| crystal | symmetry | case | functional | remark | result |
|---|---|---|---|---|---|
| TiAlN2 | I41/amd | Ar migration by the interstitial mechanism, at rest Ar takes a site of N and pushes that atom out, in the fastest direction, within the (001) plane | r2SCAN + harmonic transition-state theory | not checked against measurements; the small cell strains the interstitial, raising its energy; the small cell strains the saddle, raising its energy; most of the impurity would be trapped at vacancies, so a measured diffusivity would be lower | log₁₀ D (D in m²/s) at 100 °C -39.1; log₁₀ D (D in m²/s) at 400 °C -24.8; log₁₀ D (D in m²/s) at 800 °C -18.1; activation energy for diffusion from the Arrhenius slope at 400 °C 2.39 eV; base-10 logarithm of the Arrhenius prefactor for diffusion in m²/s at 400 °C -6.9 |
| ZrSi₂ (zirconium disilicide) | No. 63 | interstitial B (Bᵢ) diffusion, in its stable configuration B displaces Si and occupies its site, along [100], where diffusion is fastest | r2SCAN+rVV10 + harmonic transition-state theory on rescaled r2SCAN geometries and vibrations | not checked against measurements; one saddle of the network is mostly a move of host atoms, with an assumed prefactor; an unconverged hop may be higher; most of the impurity would be trapped at vacancies, so a measured diffusivity would be lower | log₁₀ D (D in m²/s) at 100 °C -22.2; log₁₀ D (D in m²/s) at 400 °C -14.7; log₁₀ D (D in m²/s) at 800 °C -11.2; activation energy for diffusion from the Arrhenius slope at 400 °C 1.26 eV; base-10 logarithm of the Arrhenius prefactor for diffusion in m²/s at 400 °C -5.3 |
| single O atom inserted into amorphous Ta₅₀N₃₂O₁₈ | - | mean of per-cell values, not corrected for tunneling | PBEsol + harmonic transition-state theory on rescaled r2SCAN geometries and vibrations | not checked against measurements; the glass itself settled at a site, which makes this unsure; a most stable site has a host atom moved to another place, and a lower one may have been missed; the chain of hops may not join up in DFT; exchange with the host's own atoms wasn't searched, and may be easier; for H in metallic glasses such barriers are mostly above the measured ones; a learned potential made the glass; may be off by several orders of magnitude | log10 diffusivity (m²/s, 25 °C) -50.5; log10 diffusivity (m²/s, 100 °C) -41.6; log10 diffusivity (m²/s, 400 °C) -26.0 |
| Ni | Fm-3m | P migration by the interstitial mechanism, ferromagnetic | RPBE + harmonic transition-state theory | not checked against measurements; most of the impurity would be trapped at vacancies, so a measured diffusivity would be lower | log₁₀ D (D in m²/s) at 100 °C -19.4; log₁₀ D (D in m²/s) at 400 °C -13.2; log₁₀ D (D in m²/s) at 800 °C -10.4; activation energy for diffusion from the Arrhenius slope at 400 °C 1.03 eV; base-10 logarithm of the Arrhenius prefactor for diffusion in m²/s at 400 °C -5.5 |
| TiSi₂ (titanium disilicide) | No. 63 | interstitial B (Bᵢ) diffusion, migration through the Si site with B kicking out its occupant, in the [001] direction of maximum diffusivity | r2SCAN + harmonic transition-state theory | not checked against measurements; one hop wasn't confirmed by a DFT saddle, so a barrier may be higher; most of the impurity would be trapped at vacancies, so a measured diffusivity would be lower; reaching this path from the most stable site may cost more | log₁₀ D (D in m²/s) at 100 °C -24.6; log₁₀ D (D in m²/s) at 400 °C -16.4; log₁₀ D (D in m²/s) at 800 °C -12.5; activation energy for diffusion from the Arrhenius slope at 400 °C 1.38 eV; base-10 logarithm of the Arrhenius prefactor for diffusion in m²/s at 400 °C -6.0 |
| Ti₂AlN | No. 194 | interstitial C (Cᵢ) diffusion, C replacing N at rest, the N atom expelled, D along [001] (slowest direction) | r2SCAN + harmonic transition-state theory | not checked against measurements; the lowest interstitial has a host atom off its site, which may take a high barrier to reach; in the undisturbed crystal it would dissolve less, bind to vacancies more strongly and perhaps move faster; reaching this path from the most stable site may cost more | log₁₀ D (D in m²/s) at 100 °C -69.1; log₁₀ D (D in m²/s) at 400 °C -40.9; log₁₀ D (D in m²/s) at 800 °C -27.8; activation energy for diffusion from the Arrhenius slope at 400 °C 4.69 eV; base-10 logarithm of the Arrhenius prefactor for diffusion in m²/s at 400 °C -5.8 |
| Ti (titanium) | No. 194 | interstitial S (Sᵢ) diffusion, slowest axis ∥ [001] | PBEsol + harmonic transition-state theory on rescaled r2SCAN geometries and vibrations | not checked against measurements | log₁₀ D (D in m²/s) at 100 °C -24.5; log₁₀ D (D in m²/s) at 400 °C -16.1; log₁₀ D (D in m²/s) at 800 °C -12.2; activation energy for diffusion from the Arrhenius slope at 400 °C 1.39 eV; base-10 logarithm of the Arrhenius prefactor for diffusion in m²/s at 400 °C -5.7 |
| WN (tungsten mononitride) | No. 221 | interstitial He (Heᵢ) diffusion | r2SCAN + harmonic transition-state theory | not checked against measurements; one saddle of the network is mostly a move of host atoms, with an assumed prefactor; a lower path may have been missed | log₁₀ D (D in m²/s) at 100 °C -75.6; log₁₀ D (D in m²/s) at 400 °C -44.4; log₁₀ D (D in m²/s) at 800 °C -29.9; activation energy for diffusion from the Arrhenius slope at 400 °C 5.19 eV; base-10 logarithm of the Arrhenius prefactor for diffusion in m²/s at 400 °C -5.5 |
| MoN | Pnma | C migration by the interstitial mechanism, at rest C takes a site of N and pushes that atom out, in the fastest direction, along [001] | RPBE + harmonic transition-state theory on rescaled r2SCAN geometries and vibrations | not checked against measurements; a lower path may have been missed; most of the impurity would be trapped at vacancies, so a measured diffusivity would be lower; reaching this path from the most stable site may cost more | log₁₀ D (D in m²/s) at 100 °C -51.5; log₁₀ D (D in m²/s) at 400 °C -31.4; log₁₀ D (D in m²/s) at 800 °C -22.1; activation energy for diffusion from the Arrhenius slope at 400 °C 3.34 eV; base-10 logarithm of the Arrhenius prefactor for diffusion in m²/s at 400 °C -6.4 |
| HfB2 | P6/mmm | Cl migration by the interstitial mechanism, in the fastest direction, along [001] | RPBE + harmonic transition-state theory on rescaled r2SCAN geometries and vibrations | not checked against measurements; most of the impurity would be trapped at vacancies, so a measured diffusivity would be lower | log₁₀ D (D in m²/s) at 100 °C -20.2; log₁₀ D (D in m²/s) at 400 °C -13.9; log₁₀ D (D in m²/s) at 800 °C -11.0; activation energy for diffusion from the Arrhenius slope at 400 °C 1.04 eV; base-10 logarithm of the Arrhenius prefactor for diffusion in m²/s at 400 °C -6.1 |
| Ti₅Si₃ (pentatitanium trisilicide) | No. 193 | interstitial Ar (Arᵢ) diffusion, fastest direction: [001] | r2SCAN+rVV10 + harmonic transition-state theory on rescaled r2SCAN geometries and vibrations | not checked against measurements; one saddle of the network is mostly a move of host atoms, with an assumed prefactor | log₁₀ D (D in m²/s) at 100 °C -37.5; log₁₀ D (D in m²/s) at 400 °C -23.8; log₁₀ D (D in m²/s) at 800 °C -17.5; activation energy for diffusion from the Arrhenius slope at 400 °C 2.27 eV; base-10 logarithm of the Arrhenius prefactor for diffusion in m²/s at 400 °C -6.8 |
| TiB₂ (titanium diboride) | No. 191 | interstitial F (Fᵢ) diffusion, slowest axis ∥ [001] | PBEsol + harmonic transition-state theory on rescaled r2SCAN geometries and vibrations | not checked against measurements; most of the impurity would be trapped at vacancies, so a measured diffusivity would be lower | log₁₀ D (D in m²/s) at 100 °C -37.8; log₁₀ D (D in m²/s) at 400 °C -23.5; log₁₀ D (D in m²/s) at 800 °C -16.9; activation energy for diffusion from the Arrhenius slope at 400 °C 2.38 eV; base-10 logarithm of the Arrhenius prefactor for diffusion in m²/s at 400 °C -5.7 |